Calculated properties

B2GP-PLYP-D3(BJ)//ωB97X-D3(BJ) gives the gas-phase ion-pair formation e⁻ + SnMe → Sn⁺ + CH3⁻ + e⁻ (remark: not checked against measurements) a thermochemical threshold at 0 K of 9.32 eV.
RPBE//rev-vdW-DF2 predicts that the elementary step Sc(C₂H₄)Cl₂* → ScCl₂* + C₂H₄* on Al₃Sc(111) with mixed Al/Sc termination has a forward activation barrier from the adsorbed reactant of 0.22 eV.
LDA gives polar orthorhombic (Pca21) HfO₂ (coherent (nucleation-free) switching via the tetragonal phase, (101) film, -2% biaxial strain) (remark: not checked against measurements) a ΔEsw (switching barrier) of 82.6 meV per formula unit and a half the switched polarization along c of 60.9 μC/cm2.
ωB97M-V//r²SCAN+rVV10 gives Si(OEt)4 adsorbed on amorphous InGaZnO4 with 6.9 OH per nm² (undissociated, 0.86 molecules/nm²) (remark: not checked against measurements; partly dissociated, with a bond stretched by over 18%; one small patch, and a learned potential made the glass; the surface is metastable, as it has a lower form; a bond of the surface opens) a ΔE_ads (negative means binding) of -1.84 eV.
LDA on PBEsol geometries gives nitrogen atoms inserted at random interstitial positions in Ti (space group No. 194) (defect-to-lattice-site ratio 12.0:100) a g(EF), electronic density of states per atom at the Fermi level of 0.79 states/(eV atom).
PBE0-D3(BJ) predicts that the gas-phase reaction Al(thd)3 → Al(thd)2 + thd (thd: 2,2,6,6-tetramethyl-3,5-heptanedionato) (remark: not checked against measurements) has an enthalpy of bond dissociation at 298 K of 442.4 kJ mol⁻¹ and a reaction entropy at a temperature of 298 K and a pressure of 1 bar of 239 J/(mol K).
rev-vdW-DF2 gives an ordered monolayer of the amine C4H11N (R-NH2 → RNH2*, R = butyl) on pristine α-Al₂O₃(0001) (1-molecule cell, 5.11 molecules/nm²) (remark: not checked against measurements) a monolayer formation energy per molecule from the uncoated substrate and the vapor (negative values favorable) of -1.73 eV and a grafting energy per unit area from the vapour onto the ungrafted surface (negative = favourable) of -8.8 eV/nm².
r²SCAN+rVV10 gives the etch step (*Si)2(*SiCl)Si• + SF6(g) → (*Si)2(*SiCl)SiF + SF5(g) (the dangling bond taking F from SF6) on Si(100)-(2×1), with one Cl on each dimer atom (1.18 nm² cell) (remark: its k-points omit Γ, so the gap may be too wide) a theoretical Eg of the thin slab before reaction, surface states included of 1.12 eV, a theoretical thin-slab energy gap at the reaction saddle point, taking surface states into account of 0.76 eV and a theoretical gap between the highest occupied and lowest unoccupied levels of the thin slab, surface states included, after the step and loss of any gaseous product of 1.50 eV.
RPBE at r²SCAN's lattice predicts that a pair made of H at an interstitial site and substitutional S on the O site (Hᵢ–S_O) in α-quartz SiO₂ (defect charge +1, C1 point symmetry) has a H-S bond distance at the defect site of 1.372 Å.
HSE06 predicts that substitutional Na on the Ga site (Na_Ga) in wurtzite GaN (space group No. 186) (charge -1, spin 1/2, about Cs symmetry, nucleus: N with 4 Ga at 1.94 to 1.96 Å, 2.93 Å from the atom with the most spin, mean of 2 alike) has a ¹⁴N isotropic hyperfine coupling constant of 4.49 MHz, a dipolar hyperfine coupling T of ¹⁴N (A∥ = A_iso + 2T) of 2.67 MHz, a ¹⁴N NQCC of 0.14 MHz, a η_EFG of 0.60, a site spin magnetisation (Voronoi-cell integration) of 0.047 electrons and a s-projected spin magnetization within the atom's PAW sphere of 0.002 electrons.
rev-vdW-DF2 gives isolated Rh atom on defective free-standing ML 1H-NbS₂ (one V_S, upper S sublayer) (adsorption from the upper side, 47 sheet atoms per supercell) a vacuum level on the atom's side minus Fermi level of 6.07 eV.
harmonic transition-state theory on rev-vdW-DF2 predicts that the bond scission of adsorbed AlH₃Cl that gives AlH₂Cl* and H* on iridium (111) (remark: this method missed its lab check on barriers; a bond is so stretched that an adsorbate may be little more than its pieces; no saddle was found on the path) has a log10 of the forward rate constant in s⁻¹ at 200 °C of 12.1, a log10 of the forward rate constant in s⁻¹ at 300 °C of 12.4, a log10 of the forward rate constant in s⁻¹ at 400 °C of 12.6 and a log10 of the reverse rate constant in s⁻¹ at 300 °C, per site at unit coverages of 12.3.
scalar-relativistic MP2 predicts that an isolated pair of neutral Na and As atoms (lowest electronic state found, relative to the separate atoms) (remark: not checked against measurements) has a pair potential V(r) at r = 0.5 Å of 734.8 eV, a pair potential V(r) at r = 0.6 Å of 433.8 eV, a pair potential V(r) at r = 0.7 Å of 259.0 eV, a pair potential V(r) at r = 0.8 Å of 153.7 eV, a pair potential V(r) at r = 0.9 Å of 93.25 eV and a pair potential V(r) at r = 1 Å of 58.60 eV.
ωB97M-V/C-PCM//B3LYP-D4 predicts that the solution reaction HBr + Ge(OH)₃(OGe(OH)₃) → GeBr(OH)₃ + Ge(OH)₄ (solvent: water) (non-ionized species at 1 mol·L⁻¹ in pure water, solvent not modeled explicitly) (remark: checked against only a few measurements) has a free-energy change ΔG from reactants to products at 25 °C of -29.7 kJ mol⁻¹.
transition-state theory on RPBE//r²SCAN+rVV10 predicts that the etch step *ReF3 + *F → ReF4(g) (the Re is an adatom, and takes F from the terrace) on Re(0001) at a terrace loading of 3.8 F/nm² (1.05 nm² supercell) (remark: not checked against measurements; a structure isn't fully relaxed; the path was followed in a higher electronic state; the products lie above the transition state) has a log10 kf (s⁻¹) at 25 °C, from an intermediate over the barrier of 3.0, a log10 kf (s⁻¹) at 250 °C, from an intermediate over the barrier of 7.4 and a log10 kf (s⁻¹) at 600 °C, from an intermediate over the barrier of 9.7.
optB88-vdW//rev-vdW-DF2 predicts that the dissociation of CH₂OH* into CHOH* and H* on Si-terminated hexagonal MoSi₂(101̄1) (remark: the same calculation in rev-vdW-DF2 missed its lab check; the surface itself rearranges) has a forward activation barrier from the adsorbed reactant of 1.05 eV.
rev-vdW-DF2 gives C2H2 adsorbed on Rh(211) a d_min(C–Rh), adsorbate C to surface Rh of 2.07 Å, an internal C-H bond length of the adsorbate of 1.10 Å and an intra-adsorbate C–C bond length of 1.43 Å.
harmonic transition-state theory on optB88-vdW//rev-vdW-DF2 gives NH_ads → H_ads + N_ads on the (110) surface of molybdenum (remark: the same calculation in rev-vdW-DF2 missed its lab check on barriers) a log10 of the forward rate constant in s⁻¹ at 200 °C of 2.0, a log10 of the forward rate constant in s⁻¹ at 300 °C of 4.0, a log10 of the forward rate constant in s⁻¹ at 400 °C of 5.4 and a log10 of the reverse rate constant in s⁻¹ at 300 °C, per site at unit coverages of 1.3.
LAK on r²SCAN geometries gives an O atom (neighbours Ga at 1.85 Å (which has 4 O), Zn at 1.99 Å (4 O), Zn at 2.06 Å (4 O), Zn at 2.40 Å (4 O); 2.82 Å from the defect) at an O vacancy (charge 0; the missing O was bonded to 2 Ga and 1 Zn; nearest metals Ga at 1.4 Å, Ga at 1.6 Å, Zn at 1.7 Å, Ga at 3.1 Å and Ga at 3.5 Å) in non-crystalline In–Ga–Zn oxide with [In]:[Ga]:[Zn] = 1:1:4 (remark: such values missed their lab check; a learned potential made the glass) a C_Q(¹⁷O) of -3.13 MHz and a quadrupolar asymmetry of 0.88.
r²SCAN+rVV10//rev-vdW-DF2 predicts that the reaction Ru(cymene)(chd)* + O* → Ru(cyclo[C(CH(CH2)(CH3))CHCHC(CH3)CHCH])(chd)* + OH* on Ru(10-15) precovered with 5.9 O per nm² (1.69 nm² cell, chd: 1,3-cyclohexadiene, cymene: p-cymene) (remark: the same calculation in rev-vdW-DF2 missed its lab check on clean surfaces' barriers; the layer rearranges into a higher form than its reference, and a lower one may exist; an adsorbed state may be short-lived; it may split as it lands; the search may have missed a lower arrangement of the layer) has an Ea relative to separately adsorbed reactants of 1.08 eV.
HSE06 gives ScNi2 (space group Fd-3m) (r2SCAN structure) a ρ₀λ product (constant mean free path approximation) of 14.7 ×10⁻¹⁶ Ω m².
r2SCAN gives a Zn atom (bonded to 4 O; 2.38 Å from the defect) at interstitial H (charge +1; as a hydroxyl; nearest metals Zn at 2.4 Å, Zn at 2.5 Å, In at 2.8 Å, Ga at 3.0 Å and In at 3.1 Å) in non-crystalline In–Ga–Zn oxide with [In]:[Ga]:[Zn] = 2:1:2 (remark: not checked against measurements; a learned potential made the glass; without the cell's charged background, about 0.2 eV higher per unit of positive charge; with the core hole its sign may differ) an initial-state contribution to the Zn 1s binding energy shift from the average over Zn atoms in the defect-free film of 0.09 eV and an initial-state Zn 1s core-level binding energy shift relative to the same atom in the defect-free structure of 0.30 eV.
LAK on r²SCAN geometries predicts that an O atom (bonded to 3 In and 1 Ga; 2.62 Å from the defect) at an O vacancy (charge +2; the missing O was bonded to 4 In; nearest metals In at 2.1 Å, In at 2.2 Å, In at 2.6 Å, In at 2.9 Å and In at 3.5 Å) in non-crystalline In–Ga–Zn oxide with [In]:[Ga]:[Zn] = 2:1:1 (remark: such values missed their lab check; a learned potential made the glass) has a C_Q(¹⁷O) of -2.05 MHz.
scalar-relativistic r²SCAN predicts that an isolated pair of neutral Ag and Ta atoms (lowest electronic state found) has an E(next) − E(lowest) for the electron configurations found at R = 1.6 Å of 0.53 eV, an E(next) − E(lowest) for the electron configurations found at R = 1.8 Å of 0.18 eV, an E(next) − E(lowest) for the electron configurations found at R = 2.2 Å of 0.07 eV and an E(next) − E(lowest) for the electron configurations found at R = 2.4 Å of 0.08 eV.